First-principles data

- single Cu adatom on a 1-ML pseudomorphic W overlayer on Ru(0001): GGA-PBEsol (remark: the same calculation in r2SCAN+rVV10 missed its lab check on metal adatoms; the added element's arrangement is assumed) adsorption energy from the free atom (negative if bound) -4.085 eV
- isolated Ru atom adsorbed on W(110) covered by two pseudomorphic Mo overlayers: RPBE (remark: the same calculation in r2SCAN+rVV10 missed its lab check on metal adatoms; the added element's arrangement is assumed) adsorption energy from the free atom (negative if bound) -5.715 eV
- Rh/Cu(111) (single adatom): GGA-PBEsol (remark: the same calculation in r2SCAN+rVV10 missed its lab check on metal adatoms; functionals disagree on its spin) adsorption energy from the free atom (negative if bound) -4.182 eV
- single Cu adatom on a 1-ML pseudomorphic Nb overlayer on Mo(110): GGA-PBEsol (remark: the same calculation in r2SCAN+rVV10 missed its lab check on metal adatoms; the added element's arrangement is assumed) adsorption energy from the free atom (negative if bound) -3.781 eV
- C/Ta(110) (single adatom): RPBE (remark: not checked against measurements) adsorption energy from the free atom (negative if bound) -8.607 eV